trigonal CdHgSTe(11-20) [P3m1], 4.4 Å thick film | LDA | valence band maximum below the vacuum level 5.7 eV
monoclinic HfZrS4 [C2/m], isolated sheet, 1 ML | LDA (remark: doubtful: it includes the strain energy of another functional's geometry) | enthalpy of formation -1.7 eV atom⁻¹
Pb2Sc2Se5 [P-3m1], P substituting for Se (next to 3 Sc), 1 in 20 | rev-vdW-DF2 | energy of substitution 2.4 eV
monoclinic Zr2NbMoC4 [C2/m] | PBE (remark: without LO-TO splitting) | highest-frequency Γ mode without LO–TO splitting 662 cm⁻¹